tetragonal La₅Ge₂Bi in I4/mcm was studied in r2SCAN, where its site moments (Ge) equals -0.06 μB and its site moments (Bi) equals -0.04 μB. Ca3Mn2V3O12 in Ia-3d was studied in r2SCAN+U, where its site moments (Mn) equals 4.12 μB and its site moments (V) equals 0.43 μB. FrEuMo2O8 in P-3m1 was studied in r2SCAN+U, where its site moments (Eu) equals 5.91 μB. Within r2SCAN, trigonal ZnCrPuO₆ in P3̄1c is found to have a site moments (Cr) of 2.10 μB, a site moments (Pu) of 1.70 μB and a site moments (O) of -0.10 μB. Ba3Sr3In2Ga in P-62m was studied in r2SCAN, where its site moments (Ba) equals 0.08 μB, its site moments (In) equals 0.26 μB and its site moments (Ga) equals 0.31 μB. monoclinic Cs₃ReCl₂F₆ in C2/m was studied in r2SCAN, where its site moments (Re) equals 0.91 μB. Within r2SCAN, MoNi12Sb3 in P4/mmm is found to have a site moments (Mo) of 0.41 μB. Within r2SCAN+U, Na2PuBr5 in Cmcm is found to have a site moments (Pu) of 4.79 μB. Within r2SCAN, tetragonal Zr₃Co₅B₂ in P4/mbm is found to have a site moments (B) of -0.04 μB. Within r2SCAN, tetragonal Ba₄HgIn in P4/mmm is found to have a site moments (Hg) of -0.05 μB and a site moments (In) of 0.09 μB. Mn3OF5 in P-1 was studied in r2SCAN+U, where its site moments (O) equals -0.08 μB. tetragonal ZrFe₄B₂ in P4₂/mnm was studied in r2SCAN, where its site moments (Zr) equals -0.22 μB, its site moments (Fe) equals 2.32 μB and its site moments (B) equals -0.13 μB.